We ran HSE12s on the (101) facet of AgCu₅Zn₄ (P4/mmm, #123) (8.6 Å thin film) and found that its work function is 4.01 eV.

When Zr₄GaCo (I422, #97) is calculated with r²SCAN+rVV10, the volume is 19.0 Å³ per atom.

When the (110) facet of VGeO₄ (I4₁md, #109) (8.9 Å thin film) is calculated with PBEsol, the largest spin moment on one atom is 0.985 μB.

We ran rMS-RPBEl on the (100) surface of AuCu2Zn (I4/mmm) (7.5 Å film) (remark: doubtful: the k-mesh, or the interpolation on it, may be too coarse) and found that its density of states within about 0.2 eV of the Fermi level is 0.312 states/eV per atom.

When a Mn dopant on a Ni site (site 3 of 4) in Ca₃Ni₈In (R3m, #160) (Mn doping level: 4.17%) is calculated with PBEsol, the lattice constant a is 4.946 Å, the lattice constant c is 24.41 Å, the mean distance from the doped site to its 6 nearest neighbours is 2.462 Å and the change in volume per atom is 0.792 %.

When an Y dopant on a Zr site (site 3 of 3) in Zr₅Ru (P4/mmm, #123) (sublattice concentration 1/20) is calculated with optB86b-vdW, the density of states within about 0.4 eV of the Fermi level is 1.175 states/eV per atom.

When YMn₂Pd₉ (P4/mmm, #123) is calculated with PBEsol (remark: not the ground state), the lattice constant a is 3.938 Å and the lattice constant c is 11.69 Å.

We ran LDA on the (100) surface of SrAl2TiO6 (C2/c) (7.8 Å film) and found that its electron affinity is 2.84 eV.

When a Cr dopant on a vanadium site in VZn₇ (Fm3̄m, #225) (sublattice concentration 1/4) is calculated with r²SCAN (remark: doubtful: the cells may be in different spin or electronic states, so their differences needn't come from the stated change), the substitution energy is -0.19 eV.

We ran r²SCAN on chalcopyrite AgTlS₂ and found that its volume is 25.7 Å³ per atom.

When Br substituting for O in ilmenite CdSnO3 (R-3) (1 in 24) is calculated with r²SCAN, the lattice constant a is 5.533 Å, the lattice constant c is 15.40 Å, the mean distance from the doped site to its 3 nearest neighbours is 2.632 Å and the change in volume per atom is 4.972 %.

We ran TASK on a 2D slab of HfZrSnS₆ (R3, #146) (1 layer thick) and found that its electron affinity is 5.53 eV.

When a Bi dopant on a Ga site in SC16 GaAs (Pa3̄, #205) (sublattice concentration 1/16) is calculated with rev-vdW-DF2 (remark: doubtful: it includes the strain energy of another functional's geometry), the substitution energy is 1.09 eV.

We ran HSE06 on Ba₄GeBr₄ (C2/m, #12) and found that its lattice constant a is 16.30 Å, its lattice constant b is 4.845 Å, its lattice constant c is 11.81 Å, its density is 3.906 g/cm³, its mean distance to the nearest neighbour is 3.275 Å and its β of the conventional cell is 120.8 °.

We ran LDA on a (112̄0) surface slab of RuB (with a thickness of about 7 Å) and found that its work function is 4.70 eV.

When a 2D slab of Cr₃CoTe₈ (C2/m, #12) (N = 2 layers) is calculated with r²SCAN+rVV10, the magnetic moment is 0.68 μB per atom.